Simulation summary

PET-OMat-S (machine-learned potential) gives a substitutional Au impurity at the Ti site (Au_Ti) in 1T-titanium diselenide (sublattice concentration 1/9) (remark: doubtful: it includes the strain energy of another functional's geometry) a substitutional energy of 4.20 eV.